Computed values

When PtNi5 [P-3m1, No. 164] is calculated with r²SCAN, the mean density of states in a window of roughly ±0.2 eV centred on E_F is 1.020 states/eV per atom, the DOS spin polarization near E_F is -70.66 % and the largest on-site spin moment is 0.888 Bohr magnetons.

When PdGa4Al [I4/mcm] is calculated with rVV10, the mean density of states in a window of roughly ±0.4 eV centred on E_F is 0.286 states/eV per atom, the G_VRH is 36.27 GPa, the VRH Young's modulus is 92.60 GPa, the C11 is 115.1 GPa, the C12 is 32.20 GPa and the C13 is 44.83 GPa.

When the (101) face of ordered W1.5Mo0.5Cr [P4/mmm, No. 123] (t_film = 11.6 Å) is calculated with HSEsol, the computed E_gap is 0.00 eV.

When HfZrO4 [I41/a] is calculated with TM, the V/N is 11.2 Å3/atom.

We ran r²SCAN on MoCo2Pt [I-4m2] and found that its ΔE_f is -0.07 eV per atom.

When the (101) face of W4Pt5Cu [P4/mmm, No. 123] (t_film = 10.8 Å) is calculated with HISS, the computed E_gap is 0.00 eV.

When the (001) surface of Rh4Co [C2/m] (16.8 Å film) is calculated with SOGGA (remark: doubtful: it includes the strain energy of another functional's geometry), the specific surface energy is 2.92 J m⁻².

When TiCoAl5 [P4/mmm, No. 123] is calculated with PBEsol+DMFT, the largest long-lived d-shell local moment in the paramagnetic state is 0.136 Bohr magnetons, the instantaneous d-shell moment (maximum over sites) is 1.658 Bohr magnetons and the mass enhancement m*/m is 1.151.

We ran r²SCAN on the (100) face of La2RhAl4Ge2 [I4/mmm, No. 139] (t_film = 8.5 Å) and found that its vacuum work function is 3.55 eV.

We ran HSE on a magnesium substitutional on aluminum (Mg(Al)) in purple plague (AuAl2) [Fm-3m, No. 225] (x_Mg = 6.25%) and found that its mean density of states in a window of roughly ±0.4 eV centred on E_F is 0.254 states/eV per atom.

When a neutral As vacancy (site 4 of 5) in Ga3Al3NAs5 [Pm] (24-atom cell, from the pure elements) is calculated with PET-OMAD-S (machine-learned potential), the ΔE_f is 2.32 eV.

When the (010) surface of Mo2AsS2 [P21/m] (7.9 Å film) is calculated with GGA-PBEsol, the vacuum work function is 4.60 eV.

We ran r²SCAN on ordered Zr0.5Ti0.5Pd3 [P63/mmc, No. 194] and found that its ΔE_f is -0.75 eV per atom.

When YPdAs2 [P4/nmm, No. 129] is calculated with MACE-MPA-0 (machine-learned potential) (remark: without LO-TO splitting), the highest phonon wavenumber at q = 0 (without LO–TO splitting) is 175 1/cm.

We ran vdW-DF-cx on the (100) face of IrZn8 [I4/mmm, No. 139] (t_film = 16.3 Å) (remark: doubtful: it includes the strain energy of another functional's geometry) and found that its specific surface energy is 1.72 J m⁻².

We ran r²SCAN on a manganese substitutional on vanadium (Mn(V)) in CsV2S2O [P4/mmm, No. 123] (1/8 substitution) and found that its mean density of states in a window of roughly ±0.4 eV centred on E_F is 0.260 states/eV per atom, its DOS spin polarization near E_F is -18.35 %, its total spin moment per cell is 1.974 Bohr magnetons and its largest on-site spin moment is 4.034 Bohr magnetons.

When a neutral La-on-Sb antisite in La4GaSb [C2/c] (24-atom cell) is calculated with optB88-vdW, the mean density of states in a window of roughly ±0.4 eV centred on E_F is 1.218 states/eV per atom.

When the (100) face of CaSbO4 [P-1, No. 2] (t_film = 15.4 Å) is calculated with r²SCAN, the ionization potential (IP) is 6.89 eV.

We ran PET-OMAD-S (machine-learned potential) on AgSn4Se5 [I4/m] and found that its V/N is 24.6 Å3/atom.

When Ta3Nb2CrC6 [P3m1, No. 156] is calculated with PBEsol+DMFT, the largest long-lived d-shell local moment in the paramagnetic state is 1.564 Bohr magnetons and the instantaneous d-shell moment (maximum over sites) is 2.366 Bohr magnetons.

We ran GGA-PBEsol on the (11-20) surface of InAlSb2 [R3m] (11.2 Å film) and found that its E_vac − E_CBM is 4.21 eV.

When the (010) face of BiSO3F [P21/m, No. 11] (t_film = 7.1 Å) is calculated with SevenNet-l3i5 (machine-learned potential), the specific surface energy is 0.23 J m⁻².

When an iron substitutional on vanadium (Fe(V)) in Hf2TiV2S10 [P-3m1, No. 164] (1/6 substitution) is calculated with rVV10, the total spin moment per cell is 7.191 Bohr magnetons and the largest on-site spin moment is 2.163 Bohr magnetons.

When a fluorine substitutional on oxygen (F(O)) (4-fold site) in Mg2V2O7 [C2/m, No. 12] (1/21 substitution) is calculated with LDA, the total spin moment per cell is 1 Bohr magnetons and the largest on-site spin moment is 0.874 Bohr magnetons.